{"formula": "(0001) Ti2In2N surface", "sg": "R-3m", "xc": "DFT-r2SCAN", "work function [eV]": 3.97}